formula & space group & system & method & remark & result \\
\hline
4H-SiC & P63mc & Be on Si's site, 4H polytype, charge -1, Cs symmetry, local vibrational mode: the 2nd highest of 3, mainly a stretch of C-Be, in a phonon gap & r2SCAN & - & higher of the kinetic energy distribution (KED) fractions for the 2 carbon atoms 1.83 Å from the defect's beryllium 0.36; mode KE fraction on one C at 1.83 Å from defect Be (lower of 2 values) 0.22; fractional contribution of the defect's beryllium atom to the kinetic energy of the mode 0.14 \\
alpha-quartz silica & - & Al–S complex (Al$_\text{Si}$–S$_\text{O}$), in its lowest form at each charge & HSE06 & not checked against measurements & (0/+) thermodynamic transition level above the valence band edge 1.68 eV; pressure coefficient of the energy separation from the VBM up to the (+1/0) level 163 meV/GPa; d(E$_{C}$ − E$_{T}$)/dp, +1/0 level -58 meV/GPa \\
Zr atom occupying an Ru site in amorphous Ru$_{72}$B$_{28}$ & - & mean over sites & r2SCAN & a learned potential made the glass & Bader charge of Zr 1.65 e; Bader region volume of the Zr atom 11.5 Å³; magnetic moment on Zr 0 μB; first-neighbour distance of the Zr atom 2.45 Å \\
Al$_{2}$SiO$_{5}$-on-GaN heterostructure with (0001) substrate orientation & - & O atom (bonded to 1 Si at 1.66 Å and 1 Al at 1.70 Å with an angle of 148°; 3.3 Å from the defect's centre; 1.2 Å into the amorphous Al2SiO5 from the interface at the N face (000-1) of GaN) at an N dangling bond (backed by three Ga) with O in place of the N (charge 0; 1.2 Å into the GaN from the interface at the N face (000-1) of GaN) in a stack & r2SCAN ΔSCF on HSE06 geometries & atoms' shifts narrowly missed their lab check; one small model of the interface & O 1s binding energy shift relative to the average inside the defect-free amorphous Al$_{2}$SiO$_{5}$ -0.89 eV \\
zinc-blende gallium phosphide & - & interstitial Cl (Cl$_\text{i}$) diffusion, path: the lowest for long-range travel, charge -1 & r2SCAN & a rival form or path lies close; not checked against measurements & volume of migration, defined as +∂E$_{m}$/∂p 1.3 Å³; dE_m/dε for in-plane biaxial strain, (001) plane (ε > 0 in tension, min. over orientations) -16 meV/%; dE_m/dε for in-plane biaxial strain, (001) plane (ε > 0 in tension, max. over orientations) 6 meV/%; lowest (signed) strain coefficient of the migration energy among orientations, under uniaxial tension along [110] -69 meV/%; highest change in migration barrier per unit tensile strain over all orientations, uniaxial stress along [110] 53 meV/% \\
NH2 adsorbed on Al-terminated D023-ZrAl3(110) & - & - & r2SCAN+rVV10//rev-vdW-DF2 & the same calculation in rev-vdW-DF2 missed its lab check & formation energy relative to NH$_{3}$(g) and H$_{2}$(g) -1.63 eV \\
amorphous 3:2:1 indium-gallium-zinc oxide & - & Zn atom (bonded to 4 O; 2.92 Å from the defect) at an O vacancy holding one H (charge +1; as H on metal; the missing O was bonded to 2 In, 1 Ga and 1 Zn; nearest metals In at 2.0 Å, In at 2.1 Å, Ga at 2.7 Å, Zn at 2.9 Å and Zn at 3.0 Å) & LAK on r2SCAN geometries & such values missed their lab check; a learned potential made the glass & nuclear quadrupole coupling constant C_Q of ⁶⁷Zn 28.9 MHz \\
amorphous In-Ga-Zn oxide (In:Ga:Zn = 1:3:6) & - & O atom (bonded to 1 Ga and 2 Zn; 3.93 Å from the defect) at interstitial H (charge -1; as a hydroxyl; nearest metals Zn at 2.4 Å, Ga at 2.4 Å, Ga at 2.6 Å, Ga at 2.8 Å and Zn at 3.1 Å) & r2SCAN & such values missed their lab check; a learned potential made the glass; metals trap two of the electrons, and in HSE06 such forms are almost never as stable as charge +1 & C_Q (e²qQ/h) of ¹⁷O 5.06 MHz; EFG asymmetry parameter η 0.29 \\
a single B adatom on monolayer 1T-ZrS2 & - & - & HSE06//r2SCAN+rVV10 & the same calculation in r2SCAN+rVV10 missed its lab check on barriers; the program warned about an electronic state; may depend on the cell and k-mesh & lowest-barrier direction's hop activation energy 0.467 eV \\
a-VSi$_{2}$ & - & melt-quenched, begun with parallel moments & PBEsol & not fully relaxed; a learned potential made the glass & mass-to-volume ratio m/V 4.35 g/cm3; volume change from the P6222 crystal with as many atoms (uncertain by 0.5 points or more) 9.3 % \\
interstitial hydrogen in amorphous indium tungsten zinc oxide (In:W:Zn = 3:1:2) & - & 155-atom sample no. 4 & HSE06 (relaxed in HSE06) + transition-state theory with r2SCAN prefactors & a learned potential made the glass; the activation energy is too high, to judge by measurements on In-Ga-Zn oxides & base-10 logarithm of the defect diffusivity in cm²/s at 100 °C in the +1 charge state -22.1; base-10 logarithm of the defect diffusivity in cm²/s at 200 °C in the +1 charge state -17.9; base-10 logarithm of the defect diffusivity in cm²/s at 300 °C in the +1 charge state -15.2; base-10 logarithm of the defect diffusivity in cm²/s at 400 °C in the +1 charge state -13.2 \\
substitutional Ir impurity at a lattice site 4.6 Å beneath the (100) surface of Mo & - & - & rev-vdW-DF2 & - & perpendicular height of iridium measured from the outermost atoms of the clean surface -4.62 Å; Δr(Ir) relative to the lattice site 0.03 Å; closest iridium–molybdenum contact distance 2.76 Å; Bader charge on Ir -1.21 e; maximum atomic displacement d$_{max}$ in the host 0.06 Å \\
amorphous 10:1:1 indium-gallium-zinc oxide & - & In atom (bonded to 5 O; to 4 O without the defect; 2.48 Å from the defect) at interstitial H (charge -1; as a hydroxyl; nearest metals In at 2.4 Å, In at 2.5 Å, In at 2.7 Å, In at 2.9 Å and Ga at 3.2 Å) & HSE06 on r2SCAN geometries & such values missed their lab check, which had only other elements; a learned potential made the glass; it may ionize in a larger cell; metals trap two of the electrons, and in HSE06 such forms are almost never as stable as charge +1; includes a lasting rearrangement of the glass & ¹¹⁵In NMR quadrupolar coupling parameter C_Q -132 MHz \\
SiO$_{2}$ (amorphous) on MoS$_{2}$ (monolayer) & - & Si atom (bonded to 3 O at 1.63 to 1.65 Å and 1 Si at 2.43 Å; 1.4 Å from the defect's centre; 7.1 Å into the amorphous SiO2 from the interface) at an O vacancy (charge 0; 7.6 Å into the amorphous SiO2 from the interface) in a stack & HSE06 ΔSCF on HSE06+D3(BJ) geometries & atoms' shifts narrowly missed their lab check; one small model of the interface; the frozen core made Si's shifts 12% too large in test molecules & Si 2p CLS vs. the same atom with the defect absent -0.64 eV \\
clean m-HfO$_{2}$(001) & - & surface Hf atom (bonded to 5 O, and to N of the adsorbate; 0.6 Å below the adsorbate-free surface's top heavy atom; one of 2 alike) beside reacted Ta(NMe2)5 (split into C8H24N4Ta (on Hf and O) and C2H6N (on Hf)), coverage 0.95 per nm² & HSE06 ΔSCF on r2SCAN+rVV10 geometries & its lab check passed, but had no case like this; the surface is metastable, as it has a lower form; includes a rearrangement of the slab; other products may be lower; less sure for a transition metal in a compound & binding energy offset of the hafnium 4f7/2 photoemission peak from the substrate's own peak -0.49 eV \\
YAl$_{3}$N$_{4}$ & Cm, No. 8 & Pd at the Y position (Pd$_\text{Y}$), an ordered alloy, in the growth that favours it most, with chemical potentials relative to the elements of -0.22 eV for Pd and -2.89 eV for Y & r2SCAN with HSE06 band edges & the host itself is unstable; the chemical potentials are unsure; not checked against measurements & ΔE$_{f}$(q = +2) with the Fermi energy at the VBM 0.79 eV; ΔE$_{f}$(q = +1) with the Fermi energy at the VBM 1.39 eV; ΔE$_{f}$(q = 0) with the Fermi energy at the VBM 2.82 eV; ΔE$_{f}$(q = -1) with the Fermi energy at the VBM 4.88 eV; ΔE$_{f}$(q = -2) with the Fermi energy at the VBM 7.85 eV; formation energy for E$_{F}$ in the middle of the band gap 2.82 eV \\